According to DFT (LDA), 1T-NbTe2 [P-3m1] ((0001) biaxial strain, ε = -3%) has a density of electronic states g(E) within roughly 0.2 eV on either side of the Fermi level of 0.725 states/eV per atom and an average band velocity magnitude at E_F of 4.488 10⁵ m/s. At the DFT-r2SCAN level, ordered Cd0.5Hg0.5Te [Cm] (Cm-ordered, unlike-pair fraction 39%) shows an E_f of -0.38 eV atom⁻¹. At the DFT (LDA) level, SnZrGeSi3N8 [R3m] (uniaxially strained by +2.4% along [0001], zero transverse strain) shows a directional harmonic mean hole mass ⟨1/m_h*⟩⁻¹ of 0.346 m0. At the DFT-PBEsol level, FeCu2SSe2 [P3m1] shows an a of 3.757 Å, a unit cell dimension c of 17.22 Å, a D_calc of 5.885 g/cm3, an average nearest-neighbor distance of 2.287 Å, a min. S–1NN distance of 2.212 Å and a maximum distance from S to its first-shell neighbors of 2.499 Å.